Computed values

BiLi3O4 [Pmn21] by RPBE → hole eff. mass (directional harmonic avg.) 1.277 m_e
WSnNa6O8 [P2], under biaxial strain of +2.4% in the (001) plane by PBEsol (remark: doubtful) → hole eff. mass (directional harmonic avg.) 2.604 m_e